r2SCAN + a Boltzmann size-effect model predicts that Cu2TiAl (Fm-3m) ((110) top surface, current in that plane and perpendicular to [1-10], single crystal with fully diffuse surfaces) (remark: not checked against measurements; its bulk resistivity comes from a calculation that missed its lab check) has a square-wire resistivity at 295 K and 5 nm linewidth of 29.7 μΩ-cm, a square-wire resistivity at 295 K and 10 nm linewidth of 23.0 μΩ-cm and a square-wire resistivity at 295 K and 20 nm linewidth of 19.3 μΩ-cm.
r2SCAN predicts that a substitutional Ni impurity at the Sr site (Ni_Sr) in cubic SrTiO3 (Pm-3m) (remark: this charge state isn't settled) has a Q_Bader(Ni), q = 0 of 1.01 e.